formula, space group, system, method, remark, result
In-Zn-O in the amorphous phase (In:Zn at. ratio 1:3), -, "Zn atom (neighbours O at 2.04, 2.07, 2.09, 2.12 and 2.12 Å; nearest metal Zn at 2.99 Å), pristine, quenched model 7", HSE06 ΔSCF on r²SCAN geometries, not checked against measurements; a learned potential made the glass, Zn 2p core-level shift (CLS) from the mean Zn binding energy in the pristine film -0.04 eV
amorphous In-Ga-Zn oxide (In:Ga:Zn = 1:1:4), -, "Zn atom (neighbours O at 1.92, 2.00 and 2.02 Å; H at 1.67 Å; nearest metal Zn at 2.86 Å; 1.67 Å from the defect) at interstitial H (charge -1; as H on metal; nearest metals Zn at 1.7 Å, In at 2.0 Å, Zn at 2.8 Å, In at 3.3 Å and Zn at 3.4 Å)", r²SCAN ΔSCF, "not checked against measurements; a learned potential made the glass; usually not the lowest form at this charge; without the cell's charged background, about 0.2 eV higher per unit of positive charge", Zn 2p core-level shift (CLS) from the mean Zn binding energy in the pristine film 0.20 eV
amorphous Ga-Zn oxide (Ga:Zn = 2:1), -, "Zn atom (with a share of the trapped electrons; neighbours O at 2.05, 2.05 and 2.09 Å; nearest metal Ga at 2.54 Å; 2.11 Å from the defect) at an O vacancy holding one H (charge -1; as H on metal; the missing O was bonded to 2 Ga and 2 Zn; nearest metals Ga at 1.8 Å, Zn at 2.1 Å, Zn at 2.1 Å, Ga at 2.4 Å and Ga at 3.3 Å)", HSE06 ΔSCF on r²SCAN geometries, "not checked against measurements; a learned potential made the glass; metals trap two of the electrons; includes a lasting rearrangement of the glass; without the cell's charged background, about 0.2 eV higher per unit of positive charge", Zn 2p core-level shift (CLS) from the mean Zn binding energy in the pristine film -0.02 eV
beta-Ga2O3, C2/m, "Hf on Ga's site next to Zn on Ga's site, charge 0, on the Ga site with 6 O at 1.94 to 2.07 Å, atom: Zn with 6 O at 1.99 to 2.29 Å, part of the defect", PBEsol ΔSCF on r²SCAN geometries, "such values missed their lab check, which had only other elements", Zn 2p core-level binding energy shift relative to substitutional Zn on the Ga site in charge state -1 0.56 eV
c-In2O3, -, "complex formed by zinc incorporated on the indium sublattice and germanium incorporated on the indium sublattice, charge 0, on the In site with 6 O at 2.18 Å and the In site with 6 O at 2.13 to 2.23 Å, atom: Zn with 6 O at 2.03 to 2.55 Å, part of the defect", PBEsol ΔSCF on r²SCAN geometries, "such values missed their lab check, which had only other elements", Zn 2p core-level binding energy shift relative to substitutional Zn on the In site in charge state -1 0.52 eV
amorphous In-Ga-Zn oxide (In:Ga:Zn = 2:1:3), -, "Zn atom (neighbours O at 1.92, 1.93, 2.05 and 2.12 Å; nearest metal Ga at 2.78 Å; 3.74 Å from the defect) at an O vacancy (charge +2; the missing O was bonded to 2 Ga and 2 Zn; nearest metals Ga at 1.9 Å, Zn at 2.4 Å, Ga at 2.4 Å, Zn at 2.5 Å and Zn at 3.6 Å)", r²SCAN ΔSCF, "not checked against measurements; a learned potential made the glass; includes a lasting rearrangement of the glass; without the cell's charged background, about 0.2 eV higher per unit of positive charge", Zn 2p core-level shift (CLS) from the mean Zn binding energy in the pristine film 0.36 eV
In-Zn-O in the amorphous phase (In:Zn at. ratio 1:1), -, "Zn atom (with a share of the trapped electrons; neighbours O at 1.89, 2.02 and 2.09 Å; nearest metal In at 2.63 Å; 2.06 Å from the defect) at an O vacancy with one H 2.0 Å away (charge -1; as H on metal; the missing O was bonded to 1 In and 3 Zn; the metals nearest to the vacant site are In at 1.6 Å, Zn at 1.9 Å, Zn at 2.1 Å, Zn at 2.6 Å and Zn at 3.3 Å)", LAK ΔSCF on r²SCAN geometries, "not checked against measurements; a learned potential made the glass; it may ionize in a larger cell; metals trap two of the electrons, and in HSE06 such forms are almost never as stable as charge +1; without the cell's charged background, about 0.2 eV higher per unit of positive charge", Zn 2p core-level shift (CLS) from the mean Zn binding energy in the pristine film -0.39 eV
amorphous 1:4:1 indium-gallium-zinc oxide, -, "Zn atom (with a share of the trapped electrons; neighbours O at 1.96, 1.99 and 2.04 Å; nearest metal Ga at 2.39 Å; 4.61 Å from the defect) at an O vacancy holding one H (charge -1; as H on metal; the missing O was bonded to 1 In, 1 Ga and 2 Zn; nearest metals Zn at 1.9 Å, Zn at 2.0 Å, Ga at 2.2 Å, In at 2.2 Å and Ga at 3.4 Å)", r²SCAN ΔSCF, "not checked against measurements; a learned potential made the glass; metals trap two of the electrons, and in HSE06 such forms are almost never as stable as charge +1; includes a lasting rearrangement of the glass; without the cell's charged background, about 0.2 eV higher per unit of positive charge", Zn 2p core-level shift (CLS) from the mean Zn binding energy in the pristine film -0.04 eV